Simulation summary

r2SCAN on HSE06 geometries predicts that hafnium-site scandium in polar orthorhombic hafnia in Pca2<sub>1</sub>, no. 29 (charge 0, spin 1/2, about C1 symmetry, nucleus: O with 3 Hf at 2.04 to 2.16 Å, 2.74 Å from the atom with the most spin) (remark: a lower, rearranged state exists; the electron may be partly the host's own) has a quadrupolar coupling constant χ of oxygen-17 of 2.22 MHz and a Voronoi spin population of the atom of 0.029 electrons.